r2SCAN run on silicon, substitutional bismuth atom paired with an interstitial carbon atom, charge +1, Cs symmetry, atom: the defect's C, with 3 Si as neighbours finished: maximum eigenvalue of the atom's 3×3 on-site Hessian block (all other atoms frozen) = 36.1 eV/Å², intermediate principal value of the onsite force-constant tensor Φ_ii (all other atoms clamped) = 30.6 eV/Å², minimum principal value of the onsite force-constant tensor Φ_ii (all other atoms clamped) = 1.46 eV/Å²
r2SCAN run on h-boron nitride, carbon-for-nitrogen substitution paired with an interstitial hydrogen atom, at the measured lattice, charge 0, C3v symmetry, atom: the defect's C, with 1 H and 3 B as neighbours finished: maximum eigenvalue of the atom's 3×3 on-site Hessian block (all other atoms frozen) = 51.4 eV/Å², intermediate principal value of the onsite force-constant tensor Φ_ii (all other atoms clamped) = 51.3 eV/Å², minimum principal value of the onsite force-constant tensor Φ_ii (all other atoms clamped) = 34.5 eV/Å²
r2SCAN run on 4H-silicon carbide (No. 186), magnesium-for-silicon substitution paired with a carbon interstitial, 4H polytype, charge 0, C1 symmetry, atom: the defect's C, with 1 C, 2 Si and 1 Mg as neighbours (remark: the structure may be metastable in r2SCAN) finished: maximum eigenvalue of the atom's 3×3 on-site Hessian block (all other atoms frozen) = 83.7 eV/Å², intermediate principal value of the onsite force-constant tensor Φ_ii (all other atoms clamped) = 19.3 eV/Å², minimum principal value of the onsite force-constant tensor Φ_ii (all other atoms clamped) = 7.89 eV/Å²
r2SCAN run on α-quartz silica, carbon-for-oxygen substitution paired with an interstitial copper atom, charge -1, C1 symmetry, atom: the defect's C, with 3 Si as neighbours finished: maximum eigenvalue of the atom's 3×3 on-site Hessian block (all other atoms frozen) = 48.6 eV/Å², intermediate principal value of the onsite force-constant tensor Φ_ii (all other atoms clamped) = 41.8 eV/Å², minimum principal value of the onsite force-constant tensor Φ_ii (all other atoms clamped) = 6.86 eV/Å²